At the HSE06-D3(BJ)//r²SCAN+rVV10 level, the reaction Al* + 3 F* + 3 SiCl4(g) → Al vacancy + AlCl3(g) + 3 SiFCl3(g) at a top Al atom (originally bonded to 5 F) on amorphous AlF3 (1.39 nm² cell) (remark: r2SCAN+rVV10 missed its lab check on which materials etch; one site of one small amorphous model) shows an overall reaction energy per atom removed of 3.09 eV.